Computed values

With DFT (r2SCAN), we obtain for interstitial H in AuZnAl (space group F-43m) a lattice volume expansion due to a single hydrogen interstitial of 1.6 Å^3 and a change in total magnetic moment of the cell on adding one H atom of 0.00 μB. With hybrid DFT (HSE06), we obtain for pyrochlore La2Hf2O7 (space group Fd-3m) a net spin moment of 0.0 μB/atom. With hybrid DFT (HSE06), we obtain for SrCa2Sn2O7 (space group #36) a theoretical bandgap of 4.2 eV. With hybrid DFT (HSE06), we obtain for BSe (space group #166) a theoretical bandgap of 3.4 eV. Calculations on the (3-1-21) surface plane of Ni(NO3)2 (space group #148) with r2SCAN+U+rVV10 yield a surface energy per unit area of 0.2 J/m^2. Calculations on Y3Cu3P4 (space group #166) with DFT (r2SCAN) yield an atomic volume of 18 A^3/atom. Calculations on Zr6Ga2C3Bi2 (space group #164) with r2SCAN+rVV10 yield an atomic volume of 19 A^3/atom. With r2SCAN+rVV10, we obtain for BaZrSn (space group #129) a bulk modulus K of 34 GPa. With hybrid DFT (HSE06), we obtain for AgBe2AlO4 (space group #166) an atomic volume of 9 A^3/atom. Calculations on the (012) surface of perovskite YGaO3 (space group Pnma) with r2SCAN+rVV10 yield a surface energy per unit area of 1.8 J/m^2. With DFT (r2SCAN), we obtain for Pt7Ag9Ga2 (space group P3m1) a ρ of 13.59 g/cm^3, a formation energy ΔE_cp relative to the most competing phases of 25 meV atom⁻¹, a cohesive energy E_c of 4.16 eV per atom and a DOS at E_F of 0.36 per eV per atom. Calculations on SrCa2F6 (space group #139) with DFT (r2SCAN) yield a net spin moment of 0.0 μB/atom. With DFT (r2SCAN), we obtain for LaNi2Si2 (space group #139) a modulus of rigidity of 64 GPa and a Young's modulus of 164 GPa. Calculations on CoRh2S4 (space group C2/m) with r2SCAN+rVV10 yield a bulk modulus K of 161 GPa. Calculations on PbZrO4 (space group #88) with DFT (r2SCAN) yield an atomic volume of 12 A^3/atom. Calculations on NaRhSn2 (space group I-42d) with DFT (r2SCAN) yield a net spin moment of 0.0 μB/atom.